| formula | system | method | remark | energetically favoured defect charge q throughout the energy gap of 4H-SiC [e] |
|---|---|---|---|---|
| O vacancy with added H and OH near the interface of SiO2 on the polar faces of 4H-SiC | 0.7 Å into the amorphous SiO2 from interface 2, the C face (000-1) of 4H-SiC against SiO2 | DFT (r2SCAN) | one site in one model; shallow levels aren't counted; a lower structure may be missing; its depth differs with its charge | 0.00 |